r²SCAN run on A15 V3Au [Pm-3n], (100) surface, ending in half a plane of V over V2Au finished: E_vac − E_F = 4.11 eV
r²SCAN run on U4Tc7Ge6 [Im-3m], (111) surface, ending in Tc over 3 Ge finished: E_vac − E_F = 3.95 eV